Formula  Symmetry  Functional  Remark  Enthalpy of mixing ΔH_mix from the Cm end members In4AlP2As3 and Ga4AlP2As3 [meV/atom]
AlAs3GaIn3P2  Cm, No. 8  PBE0  doubtful: it includes the strain energy of another functional's geometry  8.428